Computed values

As2 Cs1 P1 Zn4 (space group P4/mmm) was studied in r2SCAN, where its average volume per atom equals 22.6 A^3/atom.
Ge3 S4 Sr1 (space group Pm) was studied in HSE06+SOC, where its intrinsic carrier concentration at 600 K equals 5.4e+14 cm⁻³ and its intrinsic carrier concentration at 900 K equals 4.5e+16 cm⁻³.